Calculated properties

* TaAu in P4/nmm, 4 + 4 superlattice: r2SCAN heat of formation -0.09 eV/atom
* TaAu5 in C2/m: HSE06 volume per atom 17.6 A^3/atom